compound & case & functional & remark & result \\
\hline
Al(CH3)3 adsorbed on Al-terminated RuAl(100) precovered with 1.2 (EtCp) per nm² & 1.61 nm² cell & RPBE//rev-vdW-DF2 & the same calculation in rev-vdW-DF2 missed its lab check on clean surfaces; the search may have missed a lower arrangement of the layer & binding energy to the surface (negative if bound) -0.13 eV \\
HF adsorbed on N-precovered Ru(0001) with 5.9 N atoms per nm² & 1.02 nm² cell & optB88-vdW//rev-vdW-DF2 & the same calculation in rev-vdW-DF2 missed its lab check on clean surfaces & binding energy to the surface (negative if bound) -0.40 eV; adsorption energy relative to that on the clean surface (positive = destabilized) -0.17 eV \\
Cl$_2$ adsorbate on Si–CH$_3$-functionalized α-cristobalite SiO$_2$(101) (Si–CH$_3$: 4.9 nm⁻²) & coverage 0.61 per nm², intact & HSE06-D3//r²SCAN+rVV10 & not checked against measurements; at best metastable, as a reacted form is lower in r2SCAN+rVV10 & ΔE$_{ads}$ (negative means binding) -0.25 eV \\
SiMe3(NEt2) adsorbed on Si(100)-(2×1), with one OH and one H on each dimer, and every OH on the same side of the row & coverage 0.85 per nm², intact & HSE06-D3//r²SCAN+rVV10 & not checked against measurements & ΔE$_{ads}$ (negative means binding) -0.87 eV \\
CH$_3$CH$_2$CH$_2$CH$_3$ on Al-terminated θ-CuAl$_2$(001) & - & rev-vdW-DF2 & this method missed its lab check & binding energy to the surface (negative if bound) -0.36 eV; formation energy ΔE$_f$ with respect to gaseous CH$_4$ and H$_2$ 1.60 eV \\
ZrCp2Me2 adsorbed on hydroxylated α-Al2O3(0001), with 15.3 bridging OH per nm² & coverage 0.73 per nm², intact & r²SCAN+rVV10 & not checked against measurements & ΔE$_{ads}$ (negative means binding) -0.88 eV \\
EtI adsorbed on bare θ-TaN(0001), ending in Ta & coverage 1.12 per nm², intact & rev-vdW-DF2 & the same calculation in r2SCAN+rVV10 missed its lab check; the surface is metastable, as it has a lower form; at best metastable, as a reacted form is lower in r2SCAN+rVV10 & ΔE$_{ads}$ (negative means binding) -1.74 eV \\
tBuNH2 adsorbed on hydroxylated monoclinic HfO2(-111), with 2.3 terminal OH and 2.3 bridging OH per nm² & coverage 0.76 per nm², intact & HSE06-D3//r²SCAN+rVV10 & not checked against measurements & ΔE$_{ads}$ (negative means binding) -1.64 eV \\
Co(0001) with adsorbed HCN & - & rev-vdW-DF2 & this method missed its lab check & binding energy to the surface (negative if bound) -1.91 eV; formation energy referenced to gas-phase CH$_4$, NH$_3$ and H$_2$ 1.30 eV \\
SiH2(NHtBu)2 adsorbed on hydroxylated anatase TiO2(001), with 4.7 terminal OH per nm² & coverage 0.39 per nm², intact & rev-vdW-DF2//r²SCAN+rVV10 & not checked against measurements; the real surface's reconstruction is left out; at best metastable, as a reacted form is lower in r2SCAN+rVV10 & ΔE$_{ads}$ (negative means binding) -0.80 eV \\
aniline adsorbed on β-Si3N4(0001) with 6.0 NH2 and 6.0 NH per nm² & coverage 0.67 per nm², intact & r²SCAN+rVV10 & not checked against measurements & ΔE$_{ads}$ (negative means binding) -0.67 eV \\
C$_2$H$_2$ adsorbed on C-precovered Rh(111) with 4.0 C atoms per nm² & 1.01 nm² cell & RPBE//rev-vdW-DF2 & the same calculation in rev-vdW-DF2 missed its lab check on clean surfaces & binding energy to the surface (negative if bound) -1.74 eV; adsorption energy relative to that on the clean surface (positive = destabilized) 0.36 eV \\
SiH3(NMe2) adsorbed on hydroxylated monoclinic ZrO2(-111), with 4.5 bridging OH per nm² & coverage 0.75 per nm², intact & RPA+rSE@PBEsol//r²SCAN+rVV10 & not checked against measurements; a bond of the surface opens & ΔE$_{ads}$ (negative means binding) -1.66 eV \\
AlEt3 adsorbed on TiN(111), with a full layer of O in the places of the next N, and H on one O in three & coverage 1.08 per nm², intact & rev-vdW-DF2 & not checked against measurements; an idealized termination; counts from the monomer, though the vapour can be largely dimers & ΔE$_{ads}$ (negative means binding) -1.52 eV \\
BCl$_3$ adsorbed on OH-terminated amorphous InGaZnO$_4$ (6.9 OH nm⁻²) & coverage 0.86 per nm², intact & ωB97M-V//r²SCAN+rVV10 & not checked against measurements; one small patch, and a learned potential made the glass; the surface is metastable, as it has a lower form; a bond of the surface opens & ΔE$_{ads}$ (negative means binding) -2.45 eV \\
dicobalt hexacarbonyl tert-butylacetylene adsorbed on Mo(110), with half a layer of O in threefold hollows (2×1) & coverage 0.55 per nm², intact & r²SCAN+rVV10 & not checked against measurements; at best metastable, as a reacted form is lower in r2SCAN+rVV10 & ΔE$_{ads}$ (negative means binding) -1.69 eV \\